First-principles data

We ran hybrid DFT (HSE06) on the point defect Sn(Pt)^0 in SnPtO4 (P2/m) (24-atom cell, from the pure elements) (remark: doubtful: it includes the strain energy of another functional's geometry) and found that its formation energy E_f is -3.70 eV.
When IrIn2 (I4/mcm) is calculated with DFT (PBEsol), the atomic volume is 19.6 Å^3/atom.
When a (1 1 0)-oriented surface of Hf2Zr2NbN5 (I4mm) (4.5 Å film) is calculated with DFT (r2SCAN), the average nearest-neighbor distance is 2.175 angstrom, the slab thickness between the outermost nuclei is 2.606 angstrom and the shortest interatomic distance d_min is 2.109 angstrom.
When Mg2Pt3Si (R-3m) is calculated with rev-vdW-DF2, the density of states N(E) averaged over approximately EF ± 0.4 eV is 0.260 states/eV per atom.
When a (1 0 0)-oriented surface of Mg2LaPt2 (I4/mmm) (8.1 Å film) is calculated with DFT (LDA) (remark: doubtful), the density of states N(E) averaged over approximately EF ± 0.2 eV is 0.463 states/eV per atom.
When the point defect Y(Sc) (site 1 of 3) in Sc3MnS6 (R3) (1 in 9) is calculated with DFT (r2SCAN), the lattice parameter a is 6.411 angstrom, the c-axis lattice parameter is 17.44 angstrom, the mean distance between the dopant and its 6 nearest neighbours is 2.710 angstrom and the change in average atomic volume is 1.607 %.
When a (001) film of ScTiIr (about 8 Å thick (on the ordered crystal's own axes), with La for the outermost Sc) is calculated with EV93, the magnetic moment is 0.20 μB/atom.
We ran hybrid DFT (HSE06) on the (100) surface of CaAu2Al (Pnma) (11.2 Å film) and found that its calculated energy gap is 0.00 eV.
When a neutral Pt-on-Hf antisite in Hf2Pt9Ga (P4/mmm) (24-atom cell, from the pure elements) is calculated with DFT (r2SCAN), the formation energy E_f is 5.23 eV.
We ran DFT (r2SCAN) on a (0 1 0)-oriented surface of Pd4Ni2Ge2Si (Amm2) (16.3 Å film) and found that its density of states N(E) averaged over approximately EF ± 0.2 eV is 0.307 states/eV per atom.
We ran DFT (r2SCAN) on a vanadium atom occupying a Nb lattice site (site 1 of 2) in Ti5Nb3N8 (P-1) (1 in 6) and found that its substitution energy E_sub is -0.38 eV.
We ran DFT (PBEsol) on a (1 0 1)-oriented surface of Mg2GeSe4 (I-42m) (5.2 Å film) and found that its electron affinity χ is 3.95 eV.